AuCdGaTe₃ (P1) by BLYP => calculated band-gap energy 0.00 eV